amorphous InGaZnO4, O atom (bonded to 2 In and 1 Ga; 3.35 Å from the defect) at an O vacancy (charge 0; the missing O was bonded to 3 In and 1 Ga; nearest metals In at 1.9 Å, In at 2.0 Å, In at 2.5 Å, Ga at 2.5 Å and Ga at 2.9 Å) by LAK on r²SCAN geometries (remark: such values missed their lab check; a learned potential made the glass) => ¹⁷O quadrupole coupling C_Q (eQV_zz/h) 4.23 MHz
adsorbed SiHF2 on Mo(111) by RPBE//rev-vdW-DF2 (remark: the same calculation in rev-vdW-DF2 missed its lab check) => E_form (ref. HF(g), SiH4(g), H2(g)) -3.64 eV
MoO2Cl2* on Si-terminated tetragonal MoSi2(112) with Cl* preadsorbed at 4.8 nm⁻², cell cross-section 1.24 nm^2 by r²SCAN+rVV10//rev-vdW-DF2 (remark: the same calculation in rev-vdW-DF2 missed its lab check on clean surfaces; the surface itself rearranges; the layer rearranges into a higher form than its reference, and a lower one may exist) => adsorption energy, with more negative values meaning stronger binding -1.80 eV
the aqueous cleavage of the Ge-O bond of Ge(OH)3-OSiH3 (a cluster model of SiGe's oxide) by two HF, 3 further explicit waters, etchant at 1 mol/L, its parts already together, associative path by ωB97M-V/C-PCM//B3LYP-D4 (remark: this method missed its lab check; the change with temperature is unreliable) => per-bond log10 TST rate (rate in s⁻¹) for 1 M preassociated etchant at T = 80 °C 4.4